Q: What does r²SCAN give for MgAu<sub>8</sub>In<sub>2</sub> (Immm)?
A: The interband part of Im ε(ω) at a photon energy of 0.5 eV is 126, the interband part of Im ε(ω) at a photon energy of 0.75 eV is 62, the interband part of Im ε(ω) at a photon energy of 1 eV is 34, the interband part of Im ε(ω) at a photon energy of 1.25 eV is 19, the interband part of Im ε(ω) at a photon energy of 1.5 eV is 13 and the interband part of Im ε(ω) at a photon energy of 2 eV is 9.0.

Q: What does r²SCAN give for Ti<sub>2</sub>V<sub>2</sub>Ga<sub>3</sub> (Cmmm)?
A: The interband part of Im ε(ω) at a photon energy of 3 eV is 15 and the interband part of Im ε(ω) at a photon energy of 5 eV is 12.

Q: What does r²SCAN give for Y<sub>3</sub>Pd<sub>2</sub>Cu<sub>4</sub> (C2/m)?
A: The interband part of Im ε(ω) at a photon energy of 3 eV is 12 and the interband part of Im ε(ω) at a photon energy of 5 eV is 5.2.

Task: estimate the r²SCAN result for EuAg<sub>2</sub> (Imma).
Answer: interband part of Im ε(ω) at a photon energy of 0.5 eV 63, interband part of Im ε(ω) at a photon energy of 0.75 eV 44, interband part of Im ε(ω) at a photon energy of 1 eV 28, interband part of Im ε(ω) at a photon energy of 1.25 eV 24, interband part of Im ε(ω) at a photon energy of 1.5 eV 21 and interband part of Im ε(ω) at a photon energy of 2 eV 14

Task: estimate the r²SCAN result for Er<sub>2</sub>Al (Pnma).
Answer: interband part of Im ε(ω) at a photon energy of 3 eV 13 and interband part of Im ε(ω) at a photon energy of 5 eV 5.3

Q: What does r²SCAN give for Sc<sub>2</sub>Ni<sub>2</sub>Cu (C2/c)?
A: The interband part of Im ε(ω) at a photon energy of 0.5 eV is 87, the interband part of Im ε(ω) at a photon energy of 0.75 eV is 47, the interband part of Im ε(ω) at a photon energy of 1 eV is 37, the interband part of Im ε(ω) at a photon energy of 1.25 eV is 29, the interband part of Im ε(ω) at a photon energy of 1.5 eV is 26 and the interband part of Im ε(ω) at a photon energy of 2 eV is 20.

Task: estimate the r²SCAN result for Y<sub>6</sub>Mg<sub>23</sub>Sn (Fm-3m).
Answer: interband part of Im ε(ω) at a photon energy of 3 eV 8.8 and interband part of Im ε(ω) at a photon energy of 5 eV 3.0

Q: What does r²SCAN give for La2Cu4InSn3 (P-4m2)?
A: The interband part of Im ε(ω) at a photon energy of 3 eV is 13 and the interband part of Im ε(ω) at a photon energy of 5 eV is 8.6.

Task: estimate the r²SCAN result for Y<sub>3</sub>MgRhIr<sub>2</sub>Sn<sub>2</sub> (Amm2).
Answer: interband part of Im ε(ω) at a photon energy of 3 eV 14 and interband part of Im ε(ω) at a photon energy of 5 eV 8.7

Task: estimate the r²SCAN result for Ba3LaB24 (P4/mmm).
Answer: interband part of Im ε(ω) at a photon energy of 3 eV 5.5 and interband part of Im ε(ω) at a photon energy of 5 eV 7.7

Q: What does r²SCAN give for BaCaPt4 (F-43m)?
A: The interband part of Im ε(ω) at a photon energy of 0.5 eV is 45, the interband part of Im ε(ω) at a photon energy of 0.75 eV is 24, the interband part of Im ε(ω) at a photon energy of 1 eV is 18, the interband part of Im ε(ω) at a photon energy of 1.25 eV is 21, the interband part of Im ε(ω) at a photon energy of 1.5 eV is 28 and the interband part of Im ε(ω) at a photon energy of 2 eV is 25.

Task: estimate the r²SCAN result for CaCu<sub>2</sub>Al<sub>3</sub> (P6/mmm).
Answer: interband part of Im ε(ω) at a photon energy of 0.5 eV 39, interband part of Im ε(ω) at a photon energy of 0.75 eV 14, interband part of Im ε(ω) at a photon energy of 1 eV 17, interband part of Im ε(ω) at a photon energy of 1.25 eV 30, interband part of Im ε(ω) at a photon energy of 1.5 eV 31 and interband part of Im ε(ω) at a photon energy of 2 eV 26

Q: What does r²SCAN give for TaNb2As (I-4)?
A: The interband part of Im ε(ω) at a photon energy of 3 eV is 18 and the interband part of Im ε(ω) at a photon energy of 5 eV is 12.

Q: What does r²SCAN give for Pt2CuSn (Pmmn)?
A: The interband part of Im ε(ω) at a photon energy of 0.5 eV is 34, the interband part of Im ε(ω) at a photon energy of 0.75 eV is 13, the interband part of Im ε(ω) at a photon energy of 1 eV is 9.7, the interband part of Im ε(ω) at a photon energy of 1.25 eV is 10, the interband part of Im ε(ω) at a photon energy of 1.5 eV is 9.5 and the interband part of Im ε(ω) at a photon energy of 2 eV is 11.

Task: estimate the r²SCAN result for Y<sub>4</sub>AsS<sub>2</sub> (C2/m).
Answer: interband part of Im ε(ω) at a photon energy of 3 eV 7.3 and interband part of Im ε(ω) at a photon energy of 5 eV 5.2

Q: What does r²SCAN give for SrMgGe (P4/nmm)?
A: The interband part of Im ε(ω) at a photon energy of 3 eV is 14 and the interband part of Im ε(ω) at a photon energy of 5 eV is 5.5.

Q: What does r²SCAN give for LaOs2 (P63/mmc)?
A: The interband part of Im ε(ω) at a photon energy of 0.5 eV is 57, the interband part of Im ε(ω) at a photon energy of 0.75 eV is 72, the interband part of Im ε(ω) at a photon energy of 1 eV is 57, the interband part of Im ε(ω) at a photon energy of 1.25 eV is 46, the interband part of Im ε(ω) at a photon energy of 1.5 eV is 41 and the interband part of Im ε(ω) at a photon energy of 2 eV is 32.

Q: What does r²SCAN give for Ba<sub>3</sub>CaCu (Pm-3m)?
A: The interband part of Im ε(ω) at a photon energy of 0.5 eV is 52, the interband part of Im ε(ω) at a photon energy of 0.75 eV is 36, the interband part of Im ε(ω) at a photon energy of 1 eV is 30, the interband part of Im ε(ω) at a photon energy of 1.25 eV is 26, the interband part of Im ε(ω) at a photon energy of 1.5 eV is 15 and the interband part of Im ε(ω) at a photon energy of 2 eV is 5.4.

Task: estimate the r2SCAN+rVV10 result for KCePdSe<sub>3</sub> (P2<sub>1</sub>/m).
Answer: interband part of Im ε(ω) at a photon energy of 0.5 eV 4.2, interband part of Im ε(ω) at a photon energy of 0.75 eV 5.2, interband part of Im ε(ω) at a photon energy of 1 eV 6.0, interband part of Im ε(ω) at a photon energy of 1.25 eV 5.9, interband part of Im ε(ω) at a photon energy of 1.5 eV 5.5 and interband part of Im ε(ω) at a photon energy of 2 eV 5.7

Task: estimate the r²SCAN result for ZrNbGe2Sb2 (P4mm).
Answer: interband part of Im ε(ω) at a photon energy of 0.5 eV 26, interband part of Im ε(ω) at a photon energy of 0.75 eV 19, interband part of Im ε(ω) at a photon energy of 1 eV 15, interband part of Im ε(ω) at a photon energy of 1.25 eV 15, interband part of Im ε(ω) at a photon energy of 1.5 eV 12 and interband part of Im ε(ω) at a photon energy of 2 eV 20

Task: estimate the r²SCAN result for NbPt8Ga2 (C2/m).
Answer: interband part of Im ε(ω) at a photon energy of 3 eV 19 and interband part of Im ε(ω) at a photon energy of 5 eV 7.7

Task: estimate the r²SCAN result for La3Ag4Sn4 (Immm).
Answer: interband part of Im ε(ω) at a photon energy of 3 eV 15 and interband part of Im ε(ω) at a photon energy of 5 eV 7.4

Q: What does r²SCAN give for Mg<sub>6</sub>AuSn<sub>2</sub> (Immm)?
A: The interband part of Im ε(ω) at a photon energy of 0.5 eV is 47, the interband part of Im ε(ω) at a photon energy of 0.75 eV is 25, the interband part of Im ε(ω) at a photon energy of 1 eV is 20, the interband part of Im ε(ω) at a photon energy of 1.25 eV is 13, the interband part of Im ε(ω) at a photon energy of 1.5 eV is 12 and the interband part of Im ε(ω) at a photon energy of 2 eV is 7.6.

Task: estimate the r²SCAN result for Sc<sub>2</sub>CoAl<sub>4</sub>Si<sub>2</sub> (I4/mmm).
Answer: interband part of Im ε(ω) at a photon energy of 3 eV 17 and interband part of Im ε(ω) at a photon energy of 5 eV 15

Q: What does r²SCAN give for HfAu<sub>3</sub> (I4/mmm)?
A: The interband part of Im ε(ω) at a photon energy of 0.5 eV is 42, the interband part of Im ε(ω) at a photon energy of 0.75 eV is 48, the interband part of Im ε(ω) at a photon energy of 1 eV is 34, the interband part of Im ε(ω) at a photon energy of 1.25 eV is 20, the interband part of Im ε(ω) at a photon energy of 1.5 eV is 15 and the interband part of Im ε(ω) at a photon energy of 2 eV is 13.

Task: estimate the r²SCAN result for SrCuAgAs2 (P4/nmm).
Answer: interband part of Im ε(ω) at a photon energy of 3 eV 12 and interband part of Im ε(ω) at a photon energy of 5 eV 7.2

Task: estimate the r²SCAN result for Y4NiPd3 (Pmm2).
Answer: interband part of Im ε(ω) at a photon energy of 0.5 eV 24, interband part of Im ε(ω) at a photon energy of 0.75 eV 32, interband part of Im ε(ω) at a photon energy of 1 eV 24, interband part of Im ε(ω) at a photon energy of 1.25 eV 24, interband part of Im ε(ω) at a photon energy of 1.5 eV 20 and interband part of Im ε(ω) at a photon energy of 2 eV 16

Q: What does r²SCAN give for Fe<sub>3</sub>Co<sub>4</sub>Ir (P4/mmm)?
A: The interband part of Im ε(ω) at a photon energy of 3 eV is 21 and the interband part of Im ε(ω) at a photon energy of 5 eV is 5.6.

Q: What does r²SCAN give for LuTl<sub>3</sub> (Pm-3m)?
A: The interband part of Im ε(ω) at a photon energy of 0.5 eV is 147, the interband part of Im ε(ω) at a photon energy of 0.75 eV is 59, the interband part of Im ε(ω) at a photon energy of 1 eV is 43, the interband part of Im ε(ω) at a photon energy of 1.25 eV is 34, the interband part of Im ε(ω) at a photon energy of 1.5 eV is 24 and the interband part of Im ε(ω) at a photon energy of 2 eV is 14.

Q: What does r²SCAN give for Ti<sub>4</sub>MnAl<sub>3</sub> (P4/mmm)?
A: The interband part of Im ε(ω) at a photon energy of 0.5 eV is 56, the interband part of Im ε(ω) at a photon energy of 0.75 eV is 41, the interband part of Im ε(ω) at a photon energy of 1 eV is 38, the interband part of Im ε(ω) at a photon energy of 1.25 eV is 30, the interband part of Im ε(ω) at a photon energy of 1.5 eV is 26 and the interband part of Im ε(ω) at a photon energy of 2 eV is 22.

Q: What does r²SCAN give for Sr<sub>2</sub>AuGe<sub>2</sub>Si (Fmmm)?
A: The interband part of Im ε(ω) at a photon energy of 0.5 eV is 17, the interband part of Im ε(ω) at a photon energy of 0.75 eV is 31, the interband part of Im ε(ω) at a photon energy of 1 eV is 18, the interband part of Im ε(ω) at a photon energy of 1.25 eV is 14, the interband part of Im ε(ω) at a photon energy of 1.5 eV is 11 and the interband part of Im ε(ω) at a photon energy of 2 eV is 16.

Q: What does r²SCAN give for FePt<sub>2</sub> (P-62m)?
A: The interband part of Im ε(ω) at a photon energy of 0.5 eV is 43, the interband part of Im ε(ω) at a photon energy of 0.75 eV is 43, the interband part of Im ε(ω) at a photon energy of 1 eV is 36, the interband part of Im ε(ω) at a photon energy of 1.25 eV is 31, the interband part of Im ε(ω) at a photon energy of 1.5 eV is 29 and the interband part of Im ε(ω) at a photon energy of 2 eV is 25.